Hg<sub>2</sub>MgSTe<sub>2</sub> [Cm, No. 8] by r2SCAN => volume 31 Å^3/atom